Computed values

MnAg4 (space group No. 164); PBE; net moment 0.00 μB/atom